When NaLiMnI₂Br₂ (C2) is calculated with vdW-DF-C09 (remark: doubtful: it includes the strain energy of another functional's geometry), the energy of mixing from NaLiMnI4 and NaLiMnBr4 in the I-4 structure is -23.49 meV/atom.